According to DFT-LDA, Na6AsPS8 [Pm] (remark: doubtful) has a harmonic mean of the directional hole effective masses of 4.262 m_e.
At the DFT-LDA level, Bi substituting for Ge in Ba2Ga3Al4Ge [P-4m2] (1 in 4) shows an electronic DOS in a window of about ±0.4 eV centered on the Fermi energy of 0.283 states/eV per atom.
According to HSE06 hybrid DFT, a neutral I vacancy (site 1 of 2) in Sr2TlInI6 [R3] (30-atom cell) has a calculated largest energy gap near the Fermi level of 1.959 eV, a calculated E_LUMO − E_HOMO of 0.885 eV, a total spin moment m_s of the cell of 1 Bohr magnetons and a maximum site-projected spin moment of 0.119 Bohr magnetons.
According to DFT (PBEsol), HfZr2N [Cmc21] has an electronic DOS in a window of about ±0.2 eV centered on the Fermi energy of 0.665 states/eV per atom, a VRH shear modulus G of 74.92 GPa, a Young's modulus (Voigt–Reuss–Hill average) of 191.1 GPa, a polycrystalline Poisson's ratio ν (Hill average) of 0.276, a polycrystalline P-wave velocity of 5.191 km/s and an isotropic aggregate V_S of 2.890 km/s.